Calculated properties

When Tl2Pb2US6 (space group C2/m, #12) is calculated with r²SCAN+rVV10, the U 6d orbital occupancy per atom is 2.9, the U 5f orbital occupancy per atom is 2.8, the occupied U 5f band centre relative to the VBM is -0.95 eV, the S 3p orbital occupancy per atom is 4.4 and the occupied S 3p band centre relative to the VBM is -1.72 eV. We ran DFT-r2SCAN on Ag2PdIrF8 (space group P-1) and found that its F 2p orbital occupancy per atom is 5.6 and its occupied F 2p band centre relative to the VBM is -4.97 eV. When Tb2GeB2O8 (space group Pbcn, #60) is calculated with DFT-r2SCAN, the Tb 5d orbital occupancy per atom is 1.1, the occupied Tb 5d band centre relative to the VBM is -2.62 eV, the Ge 4s orbital occupancy per atom is 0.5, the occupied Ge 4s band centre relative to the VBM is -7.07 eV, the Ge 4p orbital occupancy per atom is 1.0 and the occupied Ge 4p band centre relative to the VBM is -4.01 eV. When Y4Zn2GaAl (space group R-3m, #166) is calculated with DFT-r2SCAN, the Y 4d orbital occupancy per atom is 2.3, the band center ε_4d − EF of occupied Y states is -1.88 eV, the Zn 3d orbital occupancy per atom is 9.9, the band center ε_3d − EF of occupied Zn states is -7.29 eV, the Ga 4s orbital occupancy per atom is 1.2 and the band center ε_4s − EF of occupied Ga states is -6.34 eV. When C2H4O (space group P2_1/c, #14) is calculated with r²SCAN+rVV10, the C 2p orbital occupancy per atom is 2.9, the occupied C 2p band centre relative to the VBM is -4.40 eV, the H 1s orbital occupancy per atom is 0.8, the occupied H 1s band centre relative to the VBM is -5.91 eV, the O 2p orbital occupancy per atom is 4.6 and the occupied O 2p band centre relative to the VBM is -2.96 eV. We ran r²SCAN+rVV10 on SbSe2 (space group Cmcm, #63) and found that its Sb 5s orbital occupancy per atom is 1.9, its band center ε_5s − EF of occupied Sb states is -8.73 eV, its Sb 5p orbital occupancy per atom is 2.5, its Se 4p orbital occupancy per atom is 4.3 and its band center ε_4p − EF of occupied Se states is -2.97 eV. When ordered YbIn1.5Ga0.5 (space group P3m1, #156) is calculated with DFT-r2SCAN, the In 5p orbital occupancy per atom is 2.1, the band center ε_5p − EF of occupied In states is -2.92 eV, the Ga 4s orbital occupancy per atom is 1.0, the band center ε_4s − EF of occupied Ga states is -6.73 eV, the Ga 4p orbital occupancy per atom is 2.1 and the band center ε_4p − EF of occupied Ga states is -2.86 eV. We ran DFT-r2SCAN on YZrPt2 (space group P2_1/m, #11) and found that its Y 4d orbital occupancy per atom is 2.0, its band center ε_4d − EF of occupied Y states is -2.51 eV, its Zr 4d orbital occupancy per atom is 2.9, its band center ε_4d − EF of occupied Zr states is -2.82 eV, its Pt 5d orbital occupancy per atom is 8.9 and its band center ε_5d − EF of occupied Pt states is -3.71 eV. When U3Ni3Sn4 (space group I-43d, #220) is calculated with DFT-r2SCAN, the U 6d orbital occupancy per atom is 3.0, the band center ε_6d − EF of occupied U states is -2.59 eV, the U 5f orbital occupancy per atom is 2.9, the band center ε_5f − EF of occupied U states is -0.72 eV, the Ni 3d orbital occupancy per atom is 8.8 and the band center ε_3d − EF of occupied Ni states is -2.02 eV. When Rb2CuZn3F12 (space group P2_1/m, #11) is calculated with DFT-r2SCAN, the F 2p orbital occupancy per atom is 5.7 and the band center ε_2p − EF of occupied F states is -2.55 eV. We ran DFT-r2SCAN on Y5Pd4Si6 (space group Immm, #71) and found that its Y 4d orbital occupancy per atom is 2.1, its band center ε_4d − EF of occupied Y states is -2.61 eV, its Pd 4d orbital occupancy per atom is 9.2, its band center ε_4d − EF of occupied Pd states is -3.74 eV, its Si 3p orbital occupancy per atom is 3.0 and its band center ε_3p − EF of occupied Si states is -3.10 eV. We ran DFT-r2SCAN on TaNb3V (space group C2/m, #12) and found that its Ta 5d orbital occupancy per atom is 3.9, its band center ε_5d − EF of occupied Ta states is -1.76 eV, its Nb 4d orbital occupancy per atom is 4.3, its band center ε_4d − EF of occupied Nb states is -1.77 eV, its V 3d orbital occupancy per atom is 3.8 and its band center ε_3d − EF of occupied V states is -1.48 eV. When Ba3FeUS6 (space group R-3c) is calculated with r²SCAN+rVV10, the Ba 5p orbital occupancy per atom is 6.0, the occupied Ba 5p band centre relative to the VBM is -13.09 eV, the Fe 3d orbital occupancy per atom is 6.3, the occupied Fe 3d band centre relative to the VBM is -3.53 eV, the U 6d orbital occupancy per atom is 2.5 and the U 5f orbital occupancy per atom is 2.9. We ran DFT-r2SCAN on Ti5NiRh4 (space group P4/mmm, #123) and found that its Ti 3d orbital occupancy per atom is 2.8, its band center ε_3d − EF of occupied Ti states is -2.69 eV, its Ni 3d orbital occupancy per atom is 8.7, its band center ε_3d − EF of occupied Ni states is -2.73 eV, its Rh 4d orbital occupancy per atom is 8.3 and its band center ε_4d − EF of occupied Rh states is -3.64 eV. When Sr3CaSn4O12 (space group Pm) is calculated with DFT-r2SCAN, the Sn 5s orbital occupancy per atom is 0.6, the occupied Sn 5s band centre relative to the VBM is -6.40 eV, the Sn 5p orbital occupancy per atom is 0.9, the occupied Sn 5p band centre relative to the VBM is -3.54 eV, the O 2p orbital occupancy per atom is 5.2 and the occupied O 2p band centre relative to the VBM is -1.61 eV. We ran DFT-r2SCAN on CsGaBP2O8(OH) (space group P21/c) and found that its H 1s orbital occupancy per atom is 0.3, its occupied H 1s band centre relative to the VBM is -6.88 eV, its B 2p orbital occupancy per atom is 1.1, its occupied B 2p band centre relative to the VBM is -6.63 eV, its P 3p orbital occupancy per atom is 1.1 and its occupied P 3p band centre relative to the VBM is -5.23 eV. We ran DFT-r2SCAN on KBi3O4Cl2 (space group Cmcm, #63) and found that its O 2p orbital occupancy per atom is 5.0, its occupied O 2p band centre relative to the VBM is -2.19 eV, its Cl 3p orbital occupancy per atom is 5.7 and its occupied Cl 3p band centre relative to the VBM is -1.48 eV. We ran r²SCAN+rVV10 on C18H4CuF10N2O4 (space group P-1, #2) and found that its N 2p orbital occupancy per atom is 3.2, its occupied N 2p band centre relative to the VBM is -5.27 eV, its H 1s orbital occupancy per atom is 0.6, its occupied H 1s band centre relative to the VBM is -6.40 eV, its F 2p orbital occupancy per atom is 5.2 and its occupied F 2p band centre relative to the VBM is -6.23 eV. When Ca2Pt2InSn3 (space group Cm, #8) is calculated with DFT-r2SCAN, the Pt 5d orbital occupancy per atom is 9.1, the band center ε_5d − EF of occupied Pt states is -3.74 eV, the In 5s orbital occupancy per atom is 1.3, the band center ε_5s − EF of occupied In states is -5.91 eV, the In 5p orbital occupancy per atom is 2.4 and the band center ε_5p − EF of occupied In states is -3.24 eV. When Y4Cu3Ag (space group Pmmm, #47) is calculated with DFT-r2SCAN, the Y 4d orbital occupancy per atom is 2.2, the band center ε_4d − EF of occupied Y states is -1.91 eV, the Cu 3d orbital occupancy per atom is 9.7, the band center ε_3d − EF of occupied Cu states is -3.08 eV, the Ag 4d orbital occupancy per atom is 9.7 and the band center ε_4d − EF of occupied Ag states is -5.43 eV. When ScCoAs (space group Pnma, #62) is calculated with DFT-r2SCAN, the As 4p orbital occupancy per atom is 4.0 and the band center ε_4p − EF of occupied As states is -4.50 eV. When V3Ge (space group P4/mmm, #123) is calculated with DFT-r2SCAN, the V 3d orbital occupancy per atom is 4.0, the band center ε_3d − EF of occupied V states is -1.73 eV, the Ge 4s orbital occupancy per atom is 1.3, the band center ε_4s − EF of occupied Ge states is -9.90 eV, the Ge 4p orbital occupancy per atom is 3.2 and the band center ε_4p − EF of occupied Ge states is -3.94 eV. When CePtSi (space group I4_1md, #109) is calculated with DFT-r2SCAN, the Ce 5d orbital occupancy per atom is 2.1, the band center ε_5d − EF of occupied Ce states is -2.70 eV, the Ce 4f orbital occupancy per atom is 1.1, the band center ε_4f − EF of occupied Ce states is -0.32 eV, the Pt 5d orbital occupancy per atom is 8.9 and the band center ε_5d − EF of occupied Pt states is -3.89 eV. When Rb4P2O7 (space group P6_3/mmc, #194) is calculated with DFT-r2SCAN, the Rb 4p orbital occupancy per atom is 6.0, the occupied Rb 4p band centre relative to the VBM is -9.20 eV, the P 3p orbital occupancy per atom is 1.1, the occupied P 3p band centre relative to the VBM is -4.74 eV, the O 2p orbital occupancy per atom is 5.1 and the occupied O 2p band centre relative to the VBM is -2.28 eV. When Cs2BaTlSb2 (space group Pmc2_1, #26) is calculated with r²SCAN+rVV10, the Cs 5p orbital occupancy per atom is 5.9, the band center ε_5p − EF of occupied Cs states is -10.56 eV, the Ba 5p orbital occupancy per atom is 6.0, the band center ε_5p − EF of occupied Ba states is -14.22 eV, the Tl 6s orbital occupancy per atom is 1.6 and the band center ε_6s − EF of occupied Tl states is -6.34 eV. When Nd2Ir2O7 (space group Fd-3m, #227) is calculated with DFT-r2SCAN, the Nd 5d orbital occupancy per atom is 1.2, the band center ε_5d − EF of occupied Nd states is -4.62 eV, the Ir 5d orbital occupancy per atom is 6.7, the band center ε_5d − EF of occupied Ir states is -3.18 eV, the O 2p orbital occupancy per atom is 4.9 and the band center ε_2p − EF of occupied O states is -4.33 eV. When LiCu2Si (space group Fm-3m, #225) is calculated with DFT-r2SCAN, the Cu 3d orbital occupancy per atom is 9.8, the band center ε_3d − EF of occupied Cu states is -3.70 eV, the Si 3p orbital occupancy per atom is 3.7 and the band center ε_3p − EF of occupied Si states is -3.87 eV. When AgC5O3NH4S (space group C2, #5) is calculated with r²SCAN+rVV10, the Ag 4d orbital occupancy per atom is 9.9, the occupied Ag 4d band centre relative to the VBM is -1.60 eV, the C 2p orbital occupancy per atom is 2.7, the occupied C 2p band centre relative to the VBM is -5.50 eV, the O 2p orbital occupancy per atom is 4.8 and the occupied O 2p band centre relative to the VBM is -3.78 eV. When Ca2PtAs2 (space group C2/m, #12) is calculated with DFT-r2SCAN, the Pt 5d orbital occupancy per atom is 9.2, the band center ε_5d − EF of occupied Pt states is -3.76 eV, the As 4s orbital occupancy per atom is 1.7, the band center ε_4s − EF of occupied As states is -11.77 eV, the As 4p orbital occupancy per atom is 4.2 and the band center ε_4p − EF of occupied As states is -3.70 eV. We ran r²SCAN+rVV10 on Lu(NH3)Cl3 (space group P-1, #2) and found that its Lu 5d orbital occupancy per atom is 1.3, its occupied Lu 5d band centre relative to the VBM is -1.84 eV, its Lu 4f orbital occupancy per atom is 14, its occupied Lu 4f band centre relative to the VBM is -2.49 eV, its N 2p orbital occupancy per atom is 4.3 and its occupied N 2p band centre relative to the VBM is -4.24 eV. We ran DFT-r2SCAN on LaNiAl6 (space group P4/mmm, #123) and found that its La 5d orbital occupancy per atom is 2.3, its band center ε_5d − EF of occupied La states is -2.49 eV, its La 4f orbital occupancy per atom is 0.2, its band center ε_4f − EF of occupied La states is -1.48 eV, its Ni 3d orbital occupancy per atom is 8.9 and its band center ε_3d − EF of occupied Ni states is -2.47 eV. We ran DFT-r2SCAN on AuGeS (space group Pca2_1, #29) and found that its Au 5d orbital occupancy per atom is 9.4, its band center ε_5d − EF of occupied Au states is -5.17 eV, its Ge 4s orbital occupancy per atom is 1.7, its band center ε_4s − EF of occupied Ge states is -8.26 eV, its Ge 4p orbital occupancy per atom is 2.4 and its band center ε_4p − EF of occupied Ge states is -4.21 eV.